| Formula | Symmetry | System | Functional | Remark | Result |
|---|---|---|---|---|---|
| GeC | P63/mmc | sheet, 5 layers | rev-vdW-DF2 | - | theoretical smallest direct gap 0.562 eV |
| Cd3Hg3S2Se4 | P3m1 | Sb substituting for Se (site 2 of 4), 25% Sb | DFT (LDA) | doubtful | net spin moment of the cell 0.041 μB; largest spin moment on one atom 0.031 μB |